Computed values

When the reaction O-H* + AlMe2(OiPr) → O-AlMe(OiPr)* + CH4 (first ligand exchange) on OH-functionalized amorphous InGaZnO4 (6.9 groups/nm²) (computational cell spanning 1.16 nm^2) is calculated with r²SCAN+rVV10 (remark: one patch of a glass that a learned potential made; the saddle covers only part of the step), the change in outward electric dipole moment per cell on forming the activated complex from the unreacted surface is 0.32 e Å.
When the etch step (*O)Si(OH)3 + HF(g) → *OH + SiF(OH)3(g) (HF breaking the last Si-O back bond; once the site has reacted with 2 H2O) on α-cristobalite SiO2(101) slab terminated by 4.9 single Si–OH groups per nm² of surface (lateral cell size: 1.63 nm²) is calculated with rev-vdW-DF2//r²SCAN+rVV10 (remark: r2SCAN+rVV10 missed its lab check on barriers), the barrier height ΔE‡ above the adsorbed pre-reaction complex is 1.44 eV, the TS energy relative to isolated reactants is 0.73 eV and the reverse activation energy relative to the adsorbed products is 1.56 eV.